Computed values

(N3S4)(NO3) (space group P21/c), (102) surface / r2SCAN+rVV10 / surface energy 0.18 J/m2
LiPd (space group P-6m2, no. 187), (21-30) slab / r2SCAN / surface energy 1.23 J/m2
BaCu2Te2 (space group Pnma), (111) surface / r2SCAN / surface energy 0.44 J/m2
Mn2Pt5Ga (space group Pbam, no. 55), (201) slab / r2SCAN / surface energy 1.62 J/m2
Zn2AlO2N (space group Cmc21), (100) surface / r2SCAN+rVV10 / surface energy 1.17 J/m2
Al2TeSe2 (space group Cc), (110) surface / r2SCAN (remark: may be polar) / surface energy 0.31 J/m2
MoNiP (space group P-62m, no. 189), (10-10) slab, non-spin-polarized / r2SCAN / surface energy 2.21 J/m2
Pr2Ir3Al (space group R-3m), (01-15) surface / r2SCAN / surface energy 1.55 J/m2
C1b MnAuSn, (210) slab / r2SCAN / surface energy 1.11 J/m2
Ga7MoSi8O28 (space group P1, no. 1), (11-1) slab / r2SCAN / surface energy 1.09 J/m2
ZrAuZn2 (space group Fm-3m, no. 225), (110) slab / r2SCAN / surface energy 1.05 J/m2
orthorhombic perovskite KCaCl3, (010) slab / r2SCAN+rVV10 / surface energy 0.35 J/m2
ordered Mg0.5Cd0.5Br2 (space group C2/m, no. 12), (100) slab / r2SCAN / surface energy 0.02 J/m2
Ba4Nb2O9 (space group P321, no. 150), (10-11) slab / r2SCAN / surface energy 0.72 J/m2
Fe3Si (space group Fm-3m), (331) surface / r2SCAN / surface energy 2.30 J/m2
InSnS3 (space group P-31m, no. 162), (10-12) slab / r2SCAN+rVV10 / surface energy 0.22 J/m2